Relaxed structures from a DFT study of a Si vacancy near the interface of Si2N2O on Si(001)

They can include metastable forms and reference structures, such as a clean host or a free molecule. Learned potentials proposed many of the starting structures, and made any amorphous part.

A periodic cell (H8N50O25Si160, charge -1, net moment 1 μB), relaxed in HSE06:
243
Lattice="11.5491 0 0 0 11.5491 0 -0.0578 0.2343 28.0609" pbc="T T T"
O 7.339 7.481 0.096
N 11.326 0.224 0.166
N 3.505 3.32 0.368
Si 9.504 3.906 0.732
Si 6.542 11.495 0.677
Si 1.38 0.326 0.892
Si 5.099 3.688 0.943
Si 5.879 7.628 0.863
Si 1.361 7.756 0.913
Si 9.703 0.097 0.981
Si 10.476 7.799 1.011
Si 2.081 4.011 1.145
Si 1.894 9.8 2.039
Si 5.821 1.804 2.125
Si 9.627 5.86 2.095
Si 5.96 9.646 2.094
Si 5.584 5.707 2.193
Si 9.534 2.055 2.256
Si 9.758 9.675 2.254
Si 1.676 2.075 2.415
Si 1.926 5.971 2.368
Si 3.898 9.754 3.377
Si 3.81 1.908 3.492
Si 7.645 5.806 3.452
Si 7.634 1.985 3.601
Si 11.48 5.764 3.602
Si 7.785 9.614 3.567
Si 0.094 9.742 3.616
Si 11.366 2.034 3.748
Si 3.828 5.923 3.698
Si 3.838 3.874 4.873
Si 7.678 3.933 4.904
Si 7.687 7.699 4.91
Si -0.009 7.757 4.91
Si 3.87 7.894 4.916
Si 3.832 11.585 4.89
Si 7.704 11.573 4.913
Si 11.518 0.067 5.016
Si 11.484 3.939 5.054
Si 1.93 0.062 6.3
Si 5.763 0.053 6.259
Si 1.935 3.885 6.276
Si 5.749 3.929 6.254
Si 9.55 3.929 6.342
Si 9.613 7.741 6.287
Si 1.926 7.778 6.27
Si 5.776 7.796 6.298
Si 9.584 11.586 6.337
Si 5.769 2.001 7.612
Si 1.946 5.821 7.611
Si 5.744 5.837 7.637
Si 1.931 1.987 7.656
Si 9.589 1.986 7.669
Si 9.596 5.839 7.686
Si 1.903 9.687 7.656
Si 5.772 9.713 7.664
Si 9.587 9.66 7.678
Si -0.01 1.992 9
Si 3.856 2.012 8.997
Si 7.667 1.996 9.016
Si 0.017 5.793 8.982
Si 3.831 5.808 9.011
Si 7.662 5.824 9.025
Si -0.015 9.686 9.021
Si 3.836 9.705 9.014
Si 7.674 9.706 9.048
Si 0.011 7.716 10.32
Si 3.831 7.746 10.328
Si 0.003 0.086 10.371
Si 3.854 0.107 10.36
Si 7.677 0.099 10.398
Si 0.011 3.892 10.399
Si 3.832 3.901 10.412
Si 7.667 3.895 10.413
Si 7.649 7.752 10.359
Si 9.62 7.719 11.639
Si 9.628 0.108 11.728
Si 1.938 0.196 11.728
Si 5.723 7.706 11.711
Si 1.923 7.759 11.693
Si 5.751 0.136 11.757
Si 5.743 3.819 11.792
Si 1.913 3.862 11.815
Si 9.624 3.873 11.761
Si 9.632 9.653 12.945
Si 1.917 9.756 12.938
Si 5.703 9.674 12.967
Si 5.741 5.776 13.096
Si 9.579 5.843 13.056
Si 1.915 5.856 13.093
Si 9.676 1.975 13.199
Si 2.076 1.998 13.286
Si 5.566 1.963 13.257
Si 7.669 9.534 14.198
Si 3.782 9.711 14.326
Si 0.013 9.831 14.271
Si 11.499 5.983 14.389
Si 7.666 1.924 14.462
Si 3.838 5.792 14.487
Si 7.669 5.758 14.453
Si 0.061 2.041 14.659
Si 7.654 11.369 15.576
Si 7.603 7.731 15.715
Si 3.767 7.804 15.715
Si -0.02 8.001 15.656
Si 7.795 3.86 15.87
Si 0.022 4.18 15.851
Si 3.82 11.382 15.938
Si 11.454 11.506 15.927
Si 3.775 4.161 16.185
Si 9.554 8.226 16.9
Si 5.865 10.65 16.898
Si 5.66 8.145 17.049
Si 1.837 7.879 17.094
Si 9.367 11.122 17.144
Si 5.881 3.656 17.221
Si 9.719 4.418 17.284
Si 1.828 11.098 17.261
Si 1.788 4.694 17.362
O 9.287 0.995 18.007
N 1.878 9.444 18.002
N 9.1 9.594 18.04
N 1.645 6.343 18.06
N 6.074 2.18 18.261
H 10.031 3.361 18.268
O 5.325 7.24 18.421
O 1.494 3.521 18.505
Si 9.761 6.587 18.455
N 1.93 0.659 18.611
N 6.304 4.671 18.63
Si 6.151 0.481 18.715
N 8.253 7.166 19.083
Si 1.727 2.212 19.415
Si 5.5 5.96 19.416
Si 8.843 1.448 19.483
Si 6.631 3.243 19.503
Si 8.294 8.86 19.462
N 4.851 11.214 19.605
Si 3.309 0.344 19.709
Si 1.09 6.573 19.704
N 10.993 7.045 19.665
Si 1.643 9.459 19.7
N 7.489 0.474 19.877
H 7.897 6.688 19.903
O 6.811 9.391 19.934
N 3.363 2.05 19.974
N 8.235 3.003 19.965
N 4.104 5.128 20.001
O 0.07 9.661 20.057
N 2.09 7.917 20.362
O 10.113 1.166 20.451
N 2.523 10.629 20.618
Si 4.111 3.413 20.66
Si 10.827 8.404 20.726
Si 5.507 10.017 20.745
O 5.7 3.11 20.845
N 1.332 5.32 20.794
O 6.257 6.47 20.828
N 0.8 2.492 20.938
N 9.212 8.804 20.938
Si 2.992 5.475 21.24
N 4.722 8.595 21.436
Si 7.485 0.337 21.589
Si 10.838 2.068 21.587
Si 8.425 3.256 21.672
O 10.034 3.491 21.786
Si 1.334 3.902 21.786
Si 3.072 8.135 21.81
N 3.05 3.881 21.878
N 6.018 11.138 21.992
H 7.685 4.428 22.118
Si 5.898 7.45 22.099
O 11.496 8.186 22.195
Si 2.418 10.777 22.29
N 8.698 10.978 22.348
N 8.031 1.768 22.489
N 3.063 6.583 22.514
Si 8.67 9.295 22.478
N 7.159 8.47 22.744
O 1.075 11.431 22.848
O 3.607 11.716 22.758
N 2.578 9.255 22.995
Si 5.131 0.322 23.229
N 10.745 1.421 23.21
Si 9.13 0.719 23.406
N 5.161 2.032 23.396
H 6.033 2.539 23.397
N 0.795 4.26 23.439
N 5.378 6.388 23.469
H 6.774 8.805 23.626
Si 11.08 8.072 23.752
Si 0.805 1.093 23.888
O 7.942 6.05 23.871
N 9.718 9.126 23.917
N 2.188 2.135 23.965
Si 3.771 5.975 23.987
N 10.521 6.497 23.96
Si 3.861 2.607 24.302
N 3.487 4.319 24.444
Si 11.308 5.097 24.429
Si 6.522 5.979 24.618
Si 2.175 9.351 24.648
Si 1.881 3.689 24.677
Si 9.198 5.937 24.836
N 0.863 8.207 24.849
N 5.413 11.359 24.827
N 8.523 11.579 24.91
N 9.868 4.354 25.031
H 1.741 10.682 24.952
H 5.199 10.423 25.139
O 6.546 4.493 25.261
Si 9.2 10.044 25.279
O 0.556 0.718 25.448
N 3.2 6.795 25.402
O 3.432 9.302 25.748
O 6.433 7.14 25.762
N 0.683 5.514 25.868
Si 1.506 6.977 25.871
N 4.121 2.078 25.97
Si 5.42 0.987 26.07
N 6.865 1.965 26.147
O 8.084 9.199 26.118
O 8.899 6.685 26.247
N 9.792 1.743 26.332
N 1.634 3.236 26.342
O 10.409 10.495 26.279
Si 8.256 0.987 26.375
Si 10.972 0.48 26.542
Si 9.761 3.435 26.459
Si 6.88 3.627 26.616
Si 7.694 7.716 26.604
Si 3.534 7.946 26.652
Si 2.94 2.429 27.151
Si 0.801 4.413 27.262
N 8.375 3.881 27.381
N 1.976 7.661 27.392
O 5.45 11.679 27.464
O 5.792 4.22 27.609
N 10.791 3.986 27.703
O 4.698 8.014 27.734
H 10.015 8.163 27.66
O 2.402 1.01 27.791
N 8.14 0.294 28.007

A periodic cell (H8N50O25Si160, charge -2, net moment 2 μB), relaxed in HSE06:
243
Lattice="11.5491 0 0 0 11.5491 0 -0.0578 0.2343 28.0609" pbc="T T T"
O 7.339 7.491 0.092
N 11.327 0.228 0.161
N 3.507 3.324 0.365
Si 9.507 3.909 0.734
Si 6.542 11.501 0.674
Si 1.381 0.331 0.889
Si 5.1 3.691 0.944
Si 5.879 7.634 0.861
Si 1.364 7.76 0.913
Si 9.704 0.101 0.978
Si 10.479 7.801 1.013
Si 2.083 4.014 1.143
Si 1.896 9.805 2.039
Si 5.822 1.807 2.127
Si 9.629 5.862 2.097
Si 5.961 9.651 2.094
Si 5.586 5.711 2.192
Si 9.536 2.057 2.257
Si 9.76 9.68 2.254
Si 1.677 2.078 2.415
Si 1.929 5.973 2.367
Si 3.899 9.757 3.38
Si 3.811 1.91 3.495
Si 7.646 5.808 3.453
Si 7.637 1.986 3.604
Si 11.484 5.766 3.603
Si 7.787 9.616 3.568
Si 0.096 9.746 3.618
Si 3.83 5.926 3.699
Si 11.368 2.035 3.751
Si 3.84 3.876 4.877
Si 7.68 3.934 4.908
Si 7.689 7.699 4.911
Si -0.006 7.759 4.912
Si 3.872 7.895 4.92
Si 3.833 11.587 4.896
Si 7.706 11.574 4.918
Si 11.519 0.068 5.021
Si 11.486 3.941 5.058
Si 1.931 0.063 6.307
Si 5.766 0.053 6.265
Si 1.937 3.886 6.281
Si 5.751 3.93 6.259
Si 9.552 3.931 6.348
Si 9.616 7.738 6.288
Si 1.928 7.779 6.275
Si 5.778 7.796 6.301
Si 9.585 11.585 6.345
Si 5.771 2.002 7.619
Si 1.948 5.822 7.619
Si 5.747 5.838 7.644
Si 1.934 1.988 7.663
Si 9.591 1.988 7.676
Si 9.599 5.84 7.694
Si 1.905 9.686 7.664
Si 5.774 9.712 7.67
Si 9.588 9.653 7.682
Si -0.008 1.992 9.009
Si 3.858 2.013 9.006
Si 7.669 1.998 9.025
Si 0.02 5.79 8.993
Si 3.834 5.808 9.02
Si 7.665 5.823 9.034
Si -0.015 9.679 9.028
Si 3.839 9.704 9.023
Si 7.676 9.7 9.055
Si 0.016 7.712 10.334
Si 3.833 7.745 10.34
Si 3.859 0.106 10.368
Si 7.678 0.094 10.401
Si 0.02 3.889 10.416
Si 3.84 3.9 10.425
Si 7.666 3.897 10.425
Si 7.642 7.748 10.375
Si 0.002 11.63 10.374
Si 9.619 7.715 11.647
Si 9.628 0.11 11.733
Si 1.937 0.193 11.729
Si 1.928 7.749 11.712
Si 5.716 7.695 11.736
Si 5.76 0.144 11.763
Si 5.747 3.813 11.812
Si 1.925 3.864 11.835
Si 9.626 3.873 11.769
Si 9.632 9.653 12.95
Si 1.925 9.755 12.942
Si 5.695 9.68 12.97
Si 5.71 5.764 13.13
Si 9.579 5.842 13.068
Si 1.948 5.852 13.125
Si 9.676 1.976 13.209
Si 2.088 1.988 13.298
Si 5.528 1.957 13.277
Si 7.664 9.538 14.2
Si 3.781 9.72 14.346
Si 0.017 9.829 14.272
Si 11.507 5.975 14.39
Si 7.653 1.935 14.458
Si 7.661 5.751 14.458
Si 3.833 5.722 14.578
Si 0.067 2.052 14.665
Si 7.646 11.378 15.573
Si 7.598 7.733 15.714
Si 3.772 7.79 15.694
Si -0.009 7.997 15.657
Si 7.768 3.861 15.888
Si 0.053 4.185 15.866
Si 3.813 11.445 15.91
Si 11.458 11.509 15.925
Si 3.688 3.862 16.067
Si 9.556 8.228 16.889
Si 5.842 10.666 16.881
Si 5.647 8.16 17.04
Si 1.859 7.879 17.091
Si 9.366 11.125 17.133
Si 5.801 3.679 17.192
Si 1.844 11.107 17.248
Si 9.724 4.416 17.269
Si 1.873 4.683 17.34
O 9.289 0.998 18
N 1.891 9.453 17.997
N 9.102 9.597 18.035
N 1.674 6.349 18.056
N 6.063 2.19 18.254
H 10.033 3.374 18.273
Si 9.762 6.585 18.44
O 5.322 7.266 18.426
O 1.495 3.546 18.522
N 1.932 0.667 18.608
N 6.288 4.686 18.616
Si 6.143 0.498 18.697
N 8.258 7.169 19.079
Si 1.731 2.225 19.402
Si 5.492 5.971 19.402
Si 8.836 1.458 19.468
Si 6.623 3.259 19.476
Si 8.296 8.862 19.451
N 4.851 11.221 19.6
Si 3.309 0.354 19.701
Si 1.098 6.575 19.683
N 11 7.051 19.652
Si 1.65 9.466 19.691
N 7.486 0.48 19.866
H 7.898 6.688 19.895
O 6.815 9.395 19.936
N 3.361 2.057 19.98
N 8.226 3.013 19.953
N 4.099 5.145 20.005
O 0.078 9.668 20.057
O 10.102 1.18 20.446
N 2.092 7.925 20.361
N 2.527 10.637 20.616
Si 4.111 3.428 20.651
Si 10.833 8.406 20.712
Si 5.507 10.025 20.732
O 5.701 3.127 20.834
N 1.328 5.336 20.799
O 6.253 6.479 20.822
N 0.797 2.5 20.937
N 9.218 8.809 20.93
Si 2.988 5.486 21.239
N 4.722 8.607 21.438
Si 7.483 0.344 21.574
Si 10.834 2.082 21.577
Si 8.415 3.263 21.656
O 10.024 3.501 21.783
Si 1.333 3.912 21.775
Si 3.071 8.143 21.803
N 3.049 3.891 21.876
N 6.018 11.144 21.986
H 7.677 4.433 22.112
Si 5.899 7.458 22.088
O 11.496 8.186 22.188
Si 2.419 10.784 22.284
N 8.694 10.985 22.341
N 8.026 1.775 22.48
N 3.061 6.594 22.517
Si 8.672 9.301 22.465
N 7.163 8.473 22.74
O 1.075 11.436 22.847
O 3.605 11.715 22.774
N 2.575 9.262 22.992
Si 5.135 0.325 23.224
N 10.742 1.43 23.203
Si 9.126 0.728 23.393
N 5.164 2.035 23.395
H 6.029 2.552 23.355
N 0.795 4.267 23.439
N 5.379 6.396 23.467
H 6.774 8.817 23.616
Si 11.081 8.078 23.744
Si 0.801 1.102 23.878
O 7.943 6.056 23.871
N 9.72 9.134 23.909
N 2.189 2.139 23.962
Si 3.771 5.983 23.982
N 10.522 6.503 23.961
Si 3.862 2.614 24.293
N 3.489 4.324 24.442
Si 11.31 5.104 24.429
Si 6.522 5.988 24.614
Si 2.174 9.358 24.642
Si 1.884 3.693 24.669
Si 9.199 5.944 24.836
N 0.862 8.213 24.846
N 5.421 11.365 24.824
N 8.526 11.588 24.904
N 9.869 4.361 25.033
H 1.737 10.686 24.956
H 5.197 10.431 25.137
O 6.548 4.504 25.264
Si 9.203 10.052 25.269
O 0.553 0.729 25.441
N 3.199 6.797 25.403
O 3.433 9.307 25.743
O 6.434 7.149 25.76
N 0.677 5.526 25.874
Si 1.505 6.985 25.87
N 4.122 2.084 25.964
Si 5.422 0.995 26.064
N 6.868 1.973 26.146
O 8.088 9.207 26.114
O 8.899 6.692 26.247
N 9.792 1.75 26.334
N 1.636 3.246 26.338
O 10.409 10.502 26.273
Si 8.258 0.992 26.369
Si 10.972 0.486 26.537
Si 9.763 3.442 26.459
Si 6.882 3.635 26.615
Si 7.695 7.725 26.6
Si 3.534 7.951 26.648
Si 2.941 2.436 27.144
Si 0.803 4.42 27.26
N 8.377 3.888 27.382
N 1.977 7.67 27.39
O 5.451 11.689 27.461
O 5.794 4.222 27.611
N 10.794 3.988 27.704
O 4.698 8.02 27.732
H 10.018 8.165 27.661
O 2.401 1.018 27.786
N 8.141 0.298 28.003

A periodic cell (H8N50O25Si160, charge -2), relaxed in HSE06:
243
Lattice="11.5491 0 0 0 11.5491 0 -0.0578 0.2343 28.0609" pbc="T T T"
O 7.338 7.492 0.087
N 11.325 0.228 0.16
N 3.504 3.327 0.367
Si 9.505 3.911 0.732
Si 6.542 11.502 0.675
Si 1.377 0.333 0.891
Si 5.098 3.692 0.946
Si 5.88 7.635 0.86
Si 1.361 7.761 0.911
Si 9.702 0.103 0.976
Si 10.475 7.804 1.013
Si 2.079 4.016 1.144
Si 1.89 9.806 2.043
Si 5.82 1.809 2.13
Si 9.625 5.865 2.097
Si 5.959 9.652 2.095
Si 5.585 5.715 2.195
Si 9.532 2.059 2.256
Si 9.756 9.682 2.254
Si 1.672 2.081 2.416
Si 1.922 5.976 2.37
Si 3.895 9.759 3.381
Si 3.807 1.914 3.497
Si 7.646 5.814 3.458
Si 7.635 1.991 3.606
Si 11.476 5.771 3.608
Si 7.785 9.621 3.57
Si 0.088 9.748 3.623
Si 3.826 5.931 3.699
Si 11.362 2.04 3.753
Si 3.827 0.042 4.896
Si 3.835 3.881 4.878
Si 7.678 3.94 4.912
Si 7.688 7.709 4.918
Si 11.528 7.763 4.922
Si 3.865 7.9 4.923
Si 7.702 11.579 4.92
Si 11.511 0.072 5.024
Si 11.478 3.945 5.061
Si 1.924 0.067 6.307
Si 5.761 0.059 6.265
Si 1.93 3.892 6.281
Si 5.747 3.937 6.26
Si 1.917 7.784 6.275
Si 5.776 7.804 6.302
Si 9.605 7.75 6.314
Si 9.547 3.937 6.358
Si 9.579 11.592 6.352
Si 5.764 2.008 7.619
Si 1.936 5.828 7.618
Si 5.743 5.846 7.643
Si 1.925 1.993 7.662
Si 9.584 1.992 7.687
Si 9.582 5.843 7.713
Si 1.893 9.691 7.664
Si 5.77 9.72 7.671
Si 9.586 9.674 7.709
Si -0.012 2.001 9.015
Si 3.851 2.02 9.002
Si 7.656 1.998 9.033
Si 0.011 5.81 8.999
Si 3.827 5.824 9.008
Si 3.829 9.703 9.013
Si 7.644 5.814 9.059
Si -0.009 9.71 9.055
Si 7.663 9.707 9.072
Si 0.017 7.734 10.345
Si 3.827 7.753 10.339
Si 0.031 0.116 10.417
Si 3.844 0.103 10.352
Si 7.674 0.104 10.422
Si -0.009 3.905 10.409
Si 3.817 3.92 10.404
Si 7.637 7.749 10.386
Si 7.63 3.876 10.458
Si 9.631 0.117 11.746
Si 5.708 7.681 11.738
Si 9.618 7.721 11.653
Si 1.932 7.803 11.722
Si 1.983 0.263 11.78
Si 5.683 3.783 11.836
Si 1.901 3.921 11.803
Si 9.607 3.869 11.78
Si 5.728 11.644 11.757
Si 5.684 9.648 12.991
Si 9.643 9.657 12.958
Si 1.965 9.805 12.973
Si 5.698 5.748 13.131
Si 9.573 5.842 13.069
Si 1.934 5.894 13.109
Si 9.663 1.974 13.227
Si 5.383 1.877 13.284
Si 2.268 2.132 13.317
Si 7.671 9.525 14.198
Si 0.035 9.848 14.274
Si 11.503 5.992 14.39
Si 3.807 9.765 14.409
Si 7.593 1.898 14.482
Si 7.654 5.737 14.454
Si 3.814 5.734 14.56
Si 0.133 2.066 14.657
Si 7.644 11.344 15.595
Si 7.603 7.715 15.712
Si 3.786 7.792 15.694
Si 0.004 8.012 15.659
Si 7.75 3.844 15.883
Si 0.041 4.192 15.857
Si 11.508 11.523 15.929
Si 3.941 11.604 15.871
Si 3.633 3.845 16.022
Si 9.565 8.225 16.883
Si 5.837 10.612 16.894
Si 5.661 8.137 17.047
Si 1.881 7.882 17.087
Si 9.395 11.122 17.128
Si 5.78 3.621 17.177
Si 1.938 11.122 17.21
Si 9.712 4.407 17.264
Si 1.844 4.681 17.339
O 9.294 0.993 17.995
N 1.936 9.459 17.984
N 9.116 9.593 18.03
N 1.684 6.343 18.053
N 6.058 2.156 18.245
H 10.036 3.364 18.262
Si 9.767 6.582 18.435
O 5.324 7.241 18.428
O 1.496 3.536 18.517
N 1.956 0.664 18.598
N 6.253 4.651 18.592
Si 6.153 0.46 18.688
N 8.263 7.167 19.072
Si 1.74 2.215 19.397
Si 5.489 5.948 19.398
Si 8.305 8.861 19.444
Si 8.837 1.449 19.463
Si 6.613 3.234 19.464
N 11.005 7.044 19.646
N 4.858 11.208 19.604
Si 3.321 0.349 19.7
Si 1.105 6.572 19.68
Si 1.665 9.467 19.673
N 7.492 0.468 19.864
N 8.22 3.005 19.94
H 7.897 6.687 19.886
O 6.823 9.385 19.942
N 3.366 2.051 19.988
N 4.097 5.133 20.009
O 0.089 9.66 20.034
O 10.104 1.174 20.442
N 2.097 7.922 20.354
N 2.531 10.634 20.614
Si 4.111 3.42 20.658
Si 10.844 8.405 20.702
Si 5.513 10.014 20.735
O 5.702 3.115 20.831
N 1.329 5.331 20.797
O 6.258 6.456 20.815
N 0.8 2.494 20.932
N 9.229 8.81 20.921
Si 2.987 5.48 21.243
N 4.728 8.594 21.434
Si 7.485 0.337 21.572
Si 10.835 2.078 21.57
Si 8.412 3.257 21.644
O 10.021 3.496 21.771
Si 1.333 3.905 21.773
Si 3.074 8.139 21.799
N 3.048 3.886 21.882
N 6.02 11.135 21.99
H 7.676 4.428 22.101
Si 5.905 7.444 22.079
O 11.501 8.189 22.182
Si 2.421 10.78 22.281
N 8.696 10.98 22.34
N 8.026 1.77 22.474
N 3.059 6.591 22.517
Si 8.678 9.295 22.458
N 7.172 8.459 22.729
O 1.076 11.432 22.844
O 3.606 11.711 22.777
N 2.58 9.258 22.988
Si 5.136 0.32 23.224
N 10.743 1.429 23.198
Si 9.128 0.726 23.388
N 5.165 2.031 23.396
H 6.03 2.548 23.359
N 0.794 4.262 23.437
N 5.38 6.388 23.462
H 6.786 8.794 23.61
Si 11.085 8.076 23.737
Si 0.801 1.098 23.874
O 7.944 6.048 23.87
N 9.723 9.131 23.906
N 2.189 2.135 23.963
Si 3.772 5.979 23.981
N 10.523 6.502 23.955
Si 3.862 2.61 24.293
N 3.489 4.322 24.444
Si 11.311 5.103 24.426
Si 6.522 5.982 24.611
Si 2.178 9.356 24.637
Si 1.883 3.689 24.667
Si 9.201 5.943 24.833
N 0.865 8.211 24.842
N 5.422 11.363 24.827
N 8.527 11.588 24.901
N 9.87 4.361 25.033
H 1.741 10.684 24.95
H 5.202 10.428 25.139
O 6.545 4.5 25.265
Si 9.203 10.051 25.264
O 0.55 0.725 25.438
N 3.201 6.795 25.403
O 3.434 9.305 25.742
O 6.434 7.145 25.756
N 0.677 5.526 25.872
Si 1.505 6.984 25.867
N 4.121 2.082 25.966
Si 5.421 0.993 26.065
N 6.867 1.971 26.147
O 8.085 9.206 26.107
O 8.9 6.693 26.243
N 9.791 1.75 26.334
N 1.635 3.245 26.338
O 10.406 10.5 26.273
Si 8.257 0.991 26.367
Si 10.971 0.484 26.535
Si 9.762 3.442 26.458
Si 6.881 3.633 26.616
Si 7.694 7.725 26.595
Si 3.534 7.95 26.647
Si 2.94 2.437 27.146
Si 0.801 4.421 27.258
N 8.376 3.889 27.381
N 1.976 7.67 27.389
O 5.449 11.689 27.464
O 5.794 4.221 27.614
N 10.792 3.99 27.704
O 4.697 8.018 27.732
H 10.012 8.168 27.661
O 2.4 1.019 27.79
N 8.14 0.298 28.003

A periodic cell (H8N50O25Si160, charge -3, net moment 1 μB), relaxed in HSE06:
243
Lattice="11.5491 0 0 0 11.5491 0 -0.0578 0.2343 28.0609" pbc="T T T"
O 7.339 7.492 0.089
N 11.33 0.226 0.159
N 3.509 3.325 0.363
Si 9.511 3.908 0.737
Si 6.544 11.502 0.678
Si 1.382 0.331 0.891
Si 5.101 3.69 0.948
Si 5.881 7.635 0.862
Si 1.365 7.759 0.914
Si 9.706 0.101 0.978
Si 10.48 7.802 1.017
Si 2.084 4.013 1.144
Si 1.896 9.806 2.043
Si 5.823 1.809 2.134
Si 9.631 5.862 2.1
Si 5.962 9.652 2.096
Si 5.587 5.713 2.196
Si 9.537 2.057 2.26
Si 9.761 9.682 2.257
Si 1.677 2.079 2.418
Si 1.928 5.973 2.371
Si 3.899 9.76 3.385
Si 3.811 1.914 3.502
Si 7.648 5.813 3.459
Si 7.639 1.991 3.61
Si 11.483 5.771 3.61
Si 7.787 9.621 3.572
Si 0.096 9.75 3.623
Si 3.83 5.931 3.703
Si 11.369 2.04 3.756
Si 3.833 0.042 4.903
Si 3.84 3.882 4.884
Si 7.683 3.94 4.917
Si 7.691 7.707 4.918
Si -0.009 7.765 4.921
Si 3.871 7.9 4.928
Si 7.707 11.579 4.925
Si 11.519 0.073 5.028
Si 11.484 3.945 5.066
Si 1.931 0.069 6.316
Si 5.766 0.06 6.272
Si 1.936 3.893 6.29
Si 5.753 3.937 6.267
Si 1.925 7.787 6.283
Si 5.781 7.804 6.309
Si 9.614 7.751 6.304
Si 9.553 3.939 6.362
Si 9.586 11.592 6.355
Si 5.77 2.008 7.628
Si 1.945 5.831 7.627
Si 1.934 1.995 7.673
Si 9.593 1.993 7.691
Si 5.748 5.847 7.652
Si 9.597 5.852 7.707
Si 1.903 9.693 7.674
Si 5.775 9.72 7.68
Si 9.591 9.668 7.703
Si -0.006 1.999 9.025
Si 3.858 2.021 9.017
Si 7.667 2.003 9.038
Si 0.018 5.805 9.005
Si 3.833 5.819 9.025
Si 3.838 9.711 9.031
Si 7.662 5.83 9.05
Si -0.009 9.702 9.053
Si 7.674 9.713 9.073
Si 3.832 7.754 10.35
Si 0.031 0.101 10.412
Si 3.852 0.111 10.378
Si 7.674 0.106 10.427
Si 0.019 3.903 10.424
Si 3.829 3.915 10.428
Si 7.658 3.9 10.443
Si 0.023 7.729 10.351
Si 7.639 7.758 10.39
Si 9.636 0.119 11.746
Si 9.621 7.723 11.657
Si 1.936 7.785 11.734
Si 5.742 0.14 11.783
Si 1.967 0.253 11.783
Si 5.731 3.807 11.82
Si 1.916 3.871 11.841
Si 9.624 3.869 11.78
Si 5.712 7.707 11.753
Si 5.672 9.683 13.005
Si 9.639 9.66 12.962
Si 1.964 9.792 12.974
Si 5.704 5.764 13.132
Si 9.58 5.842 13.072
Si 1.95 5.869 13.119
Si 9.682 1.975 13.234
Si 5.441 1.952 13.298
Si 2.263 2.066 13.372
Si 7.664 9.539 14.203
Si 0.033 9.841 14.274
Si 11.512 5.981 14.391
Si 3.79 9.777 14.435
Si 7.626 1.916 14.459
Si 7.659 5.747 14.456
Si 3.829 5.729 14.581
Si 0.122 2.052 14.65
Si 7.625 11.365 15.594
Si 7.595 7.727 15.714
Si 3.785 7.793 15.683
Si 0.004 8.003 15.657
Si 7.757 3.849 15.88
Si 0.05 4.178 15.856
Si 11.497 11.514 15.933
Si 3.861 11.66 15.851
Si 3.654 3.817 16.006
Si 9.562 8.226 16.88
Si 5.779 10.647 16.858
Si 5.648 8.155 17.044
Si 1.882 7.869 17.085
Si 9.381 11.123 17.119
Si 5.779 3.642 17.17
Si 1.936 11.096 17.203
Si 9.719 4.41 17.256
Si 1.873 4.668 17.322
O 9.297 0.995 17.995
N 1.919 9.437 17.993
N 9.114 9.593 18.033
N 1.687 6.332 18.052
N 6.06 2.166 18.245
H 10.03 3.374 18.266
Si 9.766 6.579 18.426
O 5.322 7.252 18.432
O 1.505 3.532 18.515
N 1.949 0.649 18.601
N 6.266 4.662 18.599
Si 6.145 0.466 18.669
N 8.264 7.163 19.074
Si 1.741 2.204 19.386
Si 5.49 5.954 19.392
Si 8.304 8.857 19.439
Si 8.833 1.447 19.458
Si 6.614 3.24 19.46
N 11.007 7.042 19.644
N 4.858 11.208 19.604
Si 3.318 0.341 19.691
Si 1.105 6.564 19.671
Si 1.662 9.457 19.675
N 7.487 0.466 19.858
N 8.219 3.002 19.944
H 7.903 6.681 19.889
O 6.825 9.381 19.949
N 3.365 2.044 19.988
N 4.098 5.133 20.009
O 0.091 9.661 20.056
O 10.096 1.171 20.446
N 2.096 7.913 20.359
Si 4.11 3.417 20.649
N 2.538 10.624 20.616
Si 10.843 8.397 20.702
Si 5.51 10.015 20.727
O 5.701 3.116 20.83
N 1.328 5.328 20.797
O 6.255 6.458 20.819
N 0.799 2.489 20.931
N 9.228 8.802 20.923
Si 2.986 5.477 21.239
N 4.727 8.596 21.439
Si 7.483 0.334 21.563
Si 10.834 2.075 21.567
Si 8.411 3.253 21.643
O 10.02 3.492 21.778
Si 1.334 3.901 21.765
Si 3.072 8.134 21.797
N 3.049 3.881 21.878
N 6.021 11.132 21.989
H 7.676 4.422 22.107
Si 5.904 7.446 22.077
O 11.498 8.175 22.185
Si 2.423 10.773 22.279
N 8.693 10.976 22.339
N 8.023 1.766 22.474
N 3.061 6.586 22.517
Si 8.677 9.291 22.454
N 7.172 8.456 22.735
O 1.079 11.427 22.844
O 3.606 11.695 22.797
N 2.573 9.25 22.989
Si 5.14 0.312 23.225
N 10.742 1.423 23.197
H 6.025 2.547 23.323
Si 9.126 0.722 23.384
N 5.167 2.023 23.398
N 0.796 4.259 23.438
N 5.381 6.388 23.466
H 6.782 8.8 23.61
Si 11.084 8.071 23.738
Si 0.8 1.094 23.87
O 7.946 6.045 23.874
N 9.724 9.129 23.906
N 2.191 2.13 23.963
Si 3.773 5.976 23.979
N 10.524 6.497 23.962
Si 3.864 2.606 24.288
N 3.492 4.317 24.442
Si 11.313 5.098 24.428
Si 6.523 5.983 24.613
Si 2.176 9.351 24.636
Si 1.886 3.683 24.663
Si 9.203 5.938 24.837
N 0.864 8.206 24.845
N 5.431 11.359 24.83
N 8.53 11.585 24.902
N 9.872 4.356 25.037
H 1.737 10.677 24.954
H 5.198 10.428 25.144
O 6.547 4.502 25.269
Si 9.206 10.048 25.263
O 0.552 0.724 25.436
N 3.201 6.789 25.405
O 3.434 9.3 25.74
O 6.437 7.146 25.758
N 0.674 5.525 25.877
Si 1.506 6.981 25.869
N 4.123 2.079 25.963
Si 5.426 0.993 26.063
N 6.871 1.971 26.147
O 8.091 9.204 26.11
O 8.902 6.689 26.248
N 9.794 1.747 26.335
N 1.638 3.244 26.336
O 10.41 10.498 26.272
Si 8.26 0.988 26.367
Si 10.974 0.482 26.535
Si 9.766 3.438 26.462
Si 6.886 3.632 26.618
Si 7.697 7.723 26.597
Si 3.536 7.946 26.646
Si 2.943 2.436 27.143
Si 0.805 4.417 27.259
N 8.38 3.886 27.385
N 1.978 7.667 27.39
O 5.452 11.692 27.464
O 5.799 4.218 27.616
N 10.797 3.984 27.707
O 4.699 8.018 27.731
H 10.017 8.167 27.665
O 2.402 1.019 27.788
N 8.143 0.297 28.003
